[RPBE//rev-vdW-DF2] the reaction N2H4* + Cl* → NH2NH* + HCl* on Ru(0001) precovered with 6.9 Cl per nm², 1.02 nm² cell (remark: an adsorbed state may be short-lived; the barrier may be too high, as the path starts above the reactants' lowest state): reverse activation barrier from the separately adsorbed products = 0.56 eV
[vdW-DF2] adsorbed aniline on the bare (0001) surface of cobalt, adsorbed as the whole molecule, 1.19 per square nanometre (remark: the same calculation in r2SCAN+rVV10 missed its lab check): adsorption energy E_ads (negative = exothermic) = -0.78 eV
[transition-state theory on HSE06-D3(BJ)//r²SCAN+rVV10] Ge(100)-(2×1):H with one H per dimer atom, reaction BuSH → SBu* + H* (by S-H scission; BuSH = butanethiol), surface cell area 1.28 nm², p = 10 Pa (remark: r2SCAN+rVV10 missed its lab check on sticking probabilities): Arrhenius activation energy for reaction from the adsorbed state (250 °C) = 1.37 eV, common logarithm of the forward reaction rate coefficient (per second, from the adsorbed state) at 250 °C = -1.0, log kb (base 10, backward reaction, s⁻¹) at 250 °C = -0.3, log10(forward TOF / s⁻¹) at 250 °C, without the back reaction = -9.2
[PBEsol ΔSCF on HSE06 geometries] orthorhombic Hf₀.₅Zr₀.₅O₂(100) slab supported on non-crystalline SiO₂, O atom (bonded to 1 Si at 1.61 Å and 1 Hf at 2.10 Å with an angle of 128°; 4.9 Å from the defect's centre; 0.7 Å into the amorphous SiO2 from the interface) at an O vacancy (charge 0; 0.4 Å into the orthorhombic Hf0.5Zr0.5O2 from the interface) in a stack (remark: atoms' shifts narrowly missed their lab check; one small model of the interface; the alloy is an ordered stand-in): O 1s core-level shift relative to the same atom in the defect-free structure = 0.04 eV, initial-state part of the defect-induced O 1s BE shift (same atom, with vs. without the defect) = 0.04 eV, final-state component of the O 1s CLS vs. the same atom in the defect-free cell = 0.00 eV
[HSE06] near-interface O vacancy with H incorporated in an amorphous Al₂O₃/bixbyite In₂O₃(001) stack, in bixbyite In₂O₃, 4.7 Å from interface 1 (remark: one site in one model; not checked against measurements): binding energy (positive if bound) relative to interstitial H 7.3 Å into the bixbyite In2O3 (Fermi level at the CBM of bixbyite In2O3) = 0.42 eV
[r²SCAN] NiAl [Pm-3m], under a constant hydrostatic pressure of 8 GPa, in tension along [111], other stresses relaxed, stress and strain counted from the hydrostatic state: lateral strain normal to both the tensile axis and [11̄0] at 1% elongation = -0.2 %, lateral strain normal to both the tensile axis and [11̄0] at 2.5% elongation = -0.5 %, lateral strain normal to both the tensile axis and [11̄0] at 5% elongation = -1.0 %, lateral strain normal to both the tensile axis and [11̄0] at 7.5% elongation = -1.5 %, lateral strain normal to both the tensile axis and [11̄0] at 10% elongation = -2.1 %, lateral strain normal to both the tensile axis and [11̄0] at 12.5% elongation = -2.5 %
[r²SCAN] amorphous InGaZnO4 of low density (5.53 g/cm³), O atom (of a hydroxyl; neighbours Ga at 1.93 Å (which has 4 O), Zn at 2.03 Å (5 O); H at 0.968 Å; 0.97 Å from the defect) at interstitial H (charge -1; as a hydroxyl; nearest metals Ga at 2.4 Å, Zn at 2.5 Å, In at 3.1 Å, Ga at 3.4 Å and Zn at 3.6 Å) (remark: such values missed their lab check; a learned potential made the glass; metals trap two of the electrons, and in HSE06 such forms are almost never as stable as charge +1; includes a lasting rearrangement of the glass): nuclear quadrupole coupling constant C_Q of ¹⁷O = -6.73 MHz, electric field gradient asymmetry parameter = 0.57
[r²SCAN on r²SCAN+rVV10 geometries] α-cristobalite SiO₂(101) slab with single (Q3) silanols at a coverage of 4.9 nm⁻², adsorbed product of the step O-H* + Si2Cl6 → O-Si(SiCl3)Cl2* + HCl (SiCl3 = trichlorosilyl), surface concentration Γ = 0.61 nm⁻² (remark: the product may have lower forms): adsorbate-induced vacuum level shift relative to the adsorbate-free surface = -0.10 eV
[a mean-field microkinetic model on rev-vdW-DF2 (worse than guessing on published processes)] thermal ALD cycle Mo(CO)₆ → purge → Si₃H₈ → purge for Mo₃Si on the Si-terminated (110) surface of Mo₃Si, doses: 10 Pa for 2 s then 100 Pa for 10 s, with 5 s purges (remark: this model missed its lab check; growth from the precursor alone may be false; the model has no sink for the precursor's carbon, so any that stays limits growth; no growth of Mo3Si; that may be false, as this functional puts deposition too far uphill): net Mo gain per ALD cycle at a substrate temperature of 400 °C = 0.015 atoms/nm², net Si gain per ALD cycle at a substrate temperature of 400 °C = 0.031 atoms/nm²
[PBEsol on HSE06 geometries] beta-trisilicon tetranitride, defect pair of a C atom occupying a N lattice site and a N vacancy, charge +1, spin 1/2, on the N site with 3 Si at a mean 1.74 Å and the N site with 3 Si at a mean 1.74 Å, about C1 symmetry, nucleus: N with 3 Si at 1.73 to 1.75 Å, 3.09 Å from the atom with the most spin (remark: this charge is never the stable one): a_iso(¹⁴N) = 2.35 MHz, dipolar hyperfine coupling T of ¹⁴N (A∥ = A_iso + 2T) = 1.71 MHz, ¹⁴N quadrupole coupling constant e²qQ/h = -1.94 MHz, spin density integrated over the atom's Voronoi cell = 0.033 electrons
[r²SCAN+SOC + Boltzmann transport with a constant mean free path] Pt2 Si3 [P6₃/mmc], at the r2SCAN equilibrium geometry (remark: not checked against measurements): Δρ⊥/ρ0 (orbital, averaged over three axes, Bλ = 100 T·nm) = 1.8 %, Δρ⊥/ρ0 (orbital, averaged over three axes, Bλ = 1000 T·nm) = 52 %, orbital LMR at B × MFP = 100 T nm (mean of three axes) = 0.31 %, orbital LMR at B × MFP = 1000 T nm (mean of three axes) = 7.3 %
[HSE06 on r²SCAN+rVV10 geometries] Y- and Ta-codoped o-HfO₂ (Pca2₁), Y at 6.25% and Ta at 6.25% of the cation sublattice, σ = 0, Hf₂₈Y₂Ta₂O₆₄ SQS (one configuration), homogeneous P reversal through P4_2/nmc: calculated band gap (at the transition state) = 5.55 eV